We ran SCAN0 on Ti substituting for Sn in chalcopyrite ZnSnP2 [I-42d] (1 in 10) and found that its calculated largest energy gap near the Fermi level is 2.788 eV and its calculated energy separation between the highest filled and lowest empty states is 2.788 eV. In the lab, undoped ZnSnP2 (I-42d) shows a band gap of 1.66 eV (298 K, direct).
We ran r²SCAN+rVV10 on BaCO3 [Imm2, #44] and found that its calculated largest energy gap near the Fermi level is 4.626 eV and its calculated energy separation between the highest filled and lowest empty states is 4.626 eV.